{"formula": "bare Ru(0001)", "case": "reaction RuO4 → RuO3* + O*, 1.01 nm² cell", "xc": "rev-vdW-DF2//r2SCAN+rVV10", "remark": "not checked against measurements; its electronic state is in doubt; other bonds change too; the path was followed in a higher electronic state", "energy change from isolated reactants to adsorbed products, surface annealed [eV]": -4.83}